We ran r²SCAN on orthorhombic Mg$_3$Rh (space group Pmmn) and found that its per-atom electron population of the occupied Rh(4d) states is 9.0 and its Rh 4d-band center vs. E$_F$ (occupied states) is -2.07 eV. We ran r²SCAN on tetragonal Al$_4$Co$_5$Mn (space group P4/mmm) and found that its per-atom electron population of the occupied Mn(3d) states is 5.7, its Mn 3d-band center vs. E$_F$ (occupied states) is -2.11 eV, its per-atom electron population of the occupied Co(3d) states is 8.0, its Co 3d-band center vs. E$_F$ (occupied states) is -1.87 eV, its per-atom electron population of the occupied Al(3p) states is 2.4 and its Al 3p-band center vs. E$_F$ (occupied states) is -4.25 eV. We ran r²SCAN on HgPdRh2O6 (space group Cmmm) and found that its per-atom electron population of the occupied O(2p) states is 4.9 and its O 2p-band center vs. E$_F$ (occupied states) is -4.06 eV. We ran r²SCAN on orthorhombic copper gallium oxide (space group Pna2$_1$) and found that its per-atom electron population of the occupied O(2p) states is 5.0 and its oxygen 2p band centre (filled states only, valence band top at zero) is -5.15 eV. We ran r²SCAN on tetragonal Ag$_4$YZr (space group P4/mmm) and found that its per-atom electron population of the occupied Y(4d) states is 2.3, its Y 4d-band center vs. E$_F$ (occupied states) is -2.28 eV, its per-atom electron population of the occupied Zr(4d) states is 3.2, its Zr 4d-band center vs. E$_F$ (occupied states) is -2.02 eV, its per-atom electron population of the occupied Ag(4d) states is 9.7 and its Ag 4d-band center vs. E$_F$ (occupied states) is -5.31 eV. We ran r²SCAN+rVV10 on orthorhombic FeOTe (space group Pmma) and found that its per-atom electron population of the occupied Te(5p) states is 4.0 and its Te 5p-band center vs. E$_F$ (occupied states) is -3.53 eV. When TlMgUBr6 (space group P-31c) is calculated with r²SCAN+U, the per-atom electron population of the occupied Br(4p) states is 5.5 and the bromine 4p band centre (filled states only, valence band top at zero) is -3.35 eV. When orthorhombic C$_2$LiN$_4$Yb (space group Pbcn) is calculated with r²SCAN, the per-atom electron population of the occupied Yb(5d) states is 1.3, the ytterbium 5d band centre (filled states only, valence band top at zero) is -4.52 eV, the per-atom electron population of the occupied Yb(4f) states is 13.1, the ytterbium 4f band centre (filled states only, valence band top at zero) is -1.69 eV, the per-atom electron population of the occupied C(2p) states is 1.9 and the carbon 2p band centre (filled states only, valence band top at zero) is -5.00 eV. We ran r²SCAN on Co8Ge (space group I4/mmm) and found that its per-atom electron population of the occupied Co(3d) states is 7.8, its Co 3d-band center vs. E$_F$ (occupied states) is -2.93 eV, its per-atom electron population of the occupied Ge(4s) states is 1.5, its Ge 4s-band center vs. E$_F$ (occupied states) is -10.06 eV, its per-atom electron population of the occupied Ge(4p) states is 3.3 and its Ge 4p-band center vs. E$_F$ (occupied states) is -4.95 eV. We ran r²SCAN on monoclinic Ga$_2$NbPt$_2$Ta (space group Pm) and found that its per-atom electron population of the occupied Ga(4s) states is 1.2, its gallium 4s band centre (filled states only, valence band top at zero) is -6.54 eV, its per-atom electron population of the occupied Ga(4p) states is 2.5 and its gallium 4p band centre (filled states only, valence band top at zero) is -2.61 eV. When monoclinic BaBiGaO$_4$ (space group P2$_1$/m) is calculated with r²SCAN, the per-atom electron population of the occupied Ba(5p) states is 5.9, the barium 5p band centre (filled states only, valence band top at zero) is -10.57 eV, the per-atom electron population of the occupied Bi(6s) states is 1.6, the bismuth 6s band centre (filled states only, valence band top at zero) is -8.19 eV, the per-atom electron population of the occupied Bi(6p) states is 1.5 and the bismuth 6p band centre (filled states only, valence band top at zero) is -2.96 eV. When monoclinic C$_{14}$H$_{16}$N$_2$O$_2$ (space group P2$_1$) is calculated with r²SCAN+rVV10, the per-atom electron population of the occupied N(2p) states is 3.4 and the nitrogen 2p band centre (filled states only, valence band top at zero) is -4.32 eV. When monoclinic CuSb$_2$U (space group P2$_1$/m) is calculated with r²SCAN, the per-atom electron population of the occupied U(6d) states is 2.7, the per-atom electron population of the occupied U(5f) states is 3.1, the U 5f-band center vs. E$_F$ (occupied states) is -0.60 eV, the per-atom electron population of the occupied Cu(3d) states is 9.7, the Cu 3d-band center vs. E$_F$ (occupied states) is -3.36 eV and the per-atom electron population of the occupied Sb(5s) states is 1.5. When hexagonal NRe$_3$ (space group P-6m2) is calculated with r²SCAN, the per-atom electron population of the occupied Re(5d) states is 5.7, the Re 5d-band center vs. E$_F$ (occupied states) is -3.72 eV, the per-atom electron population of the occupied N(2p) states is 4.1 and the N 2p-band center vs. E$_F$ (occupied states) is -7.03 eV. We ran r²SCAN+U on tetragonal Cs$_2$F$_5$OW (space group I4mm) and found that its per-atom electron population of the occupied F(2p) states is 5.6 and its fluorine 2p band centre (filled states only, valence band top at zero) is -4.67 eV. When monoclinic CsH$_6$LiOs (space group Cm) is calculated with r²SCAN, the per-atom electron population of the occupied Cs(5p) states is 6.0, the cesium 5p band centre (filled states only, valence band top at zero) is -9.00 eV, the per-atom electron population of the occupied Os(5d) states is 7.2, the osmium 5d band centre (filled states only, valence band top at zero) is -2.30 eV, the per-atom electron population of the occupied H(1s) states is 1.2 and the hydrogen 1s band centre (filled states only, valence band top at zero) is -3.94 eV.